Calculated properties

[r²SCAN] La4BiSbAsTe [P-1]: computed band gap = 0.00 eV
[HSE] Nb2Ru2Au [P4/mbm], neutral Au vacancy, 30-atom cell, from the pure elements (remark: doubtful: it includes the strain energy of another functional's geometry): formation energy = 2.46 eV
[r²SCAN] Nb5Pt [Cmmm]: lattice constant a = 4.622 Å, lattice constant b = 13.54 Å, lattice constant c = 3.332 Å, density = 10.51 g/cm³, mean distance to the nearest neighbour = 2.791 Å, mean distance from Nb to its 8 nearest neighbours = 2.826 Å
[HSE] Lu2V3O8 [C2/m]: largest spin moment on one atom = 1.812 μB
[PET-OMat-S (machine-learned potential)] UIr2Ge2(100) [P4/nmm], 4.1 Å thick (remark: not the ground state): surface energy = 1.03 J/m²
[r²SCAN] KCdSbCl6 [P312] (remark: doubtful): hole mass (harmonic mean over directions) = 5.552 m_e
[DFT-LDA] CaMg2ZnN [P4/mmm]: density of states within about 0.4 eV of the Fermi level = 0.463 states/eV per atom
[r²SCAN] CaSc2SiN4 [Cmcm], neutral scandium vacancy (V_{Sc}), supercell size: 48 atoms (remark: doubtful: the moment doesn't fit the electron count, so bands are partly filled on this k-mesh): computed widest gap near the Fermi level = 1.049 eV, computed gap between filled and empty levels = 0.000 eV
[SevenNet-l3i5 (machine-learned potential)] Mg3Pb4S3Se4 [Cm], As substituting for Se (site 4 of 4), 1 in 12: substitution energy = 1.33 eV
[GGA-PBEsol] Pb3Cd2S5 [C2/m]: mean electron effective mass = 0.29 electron masses
[r²SCAN] Co4Ni(010) [Immm], 7.0 Å thick: density of states within about 0.2 eV of the Fermi level = 0.894 states/eV per atom, spin polarisation near the Fermi level = -66.58 %, largest spin moment on one atom = 2.001 μB
[TM] Rb2NaTlF6 [Fm-3m], Sn substituting for Tl, 1 in 4 (remark: doubtful: it includes the strain energy of another functional's geometry): substitution energy = -1.93 eV